First-principles data

According to DFT-PBE, Co substituting for Ga in InGaNSb in R3m (1 in 7) (remark: doubtful) has a density of states within about 0.4 eV of the Fermi level of 0.249 states/eV per atom.

According to WC, tetragonal LaAu₂Si₂ in No. 139 has a density of states within about 0.4 eV of the Fermi level of 0.282 states/eV per atom.

According to DFT (LDA), N_{O} (next to 1 Ta and 2 W) in orthorhombic TaWO₄ in No. 65 (12.5% N doping) (remark: doubtful: the cells may differ in a second way, such as a distortion that only some of them made, so their differences needn't come from the stated change) has a density of states within about 0.4 eV of the Fermi level of 0.361 states/eV per atom.

At the DFT-PBE level, In2NP in R3m shows a density of states within about 0.4 eV of the Fermi level of 0.107 states/eV per atom.